With r2SCAN on HSE06 geometries, we obtain for a pair made of a N-on-B antisite and H at an interstitial site in h-boron nitride in P6$_3$/mmc, hexagonal (at the measured lattice, charge -2, spin 1/2, about C1 symmetry, nucleus: B with 4 N at 1.48 to 1.51 Å, 1.5 Å from the atom with the most spin) a quadrupole coupling eQVzz/h of ¹¹B of -1.06 MHz and a net spin on the atom (in its Voronoi cell) of -0.003 electrons.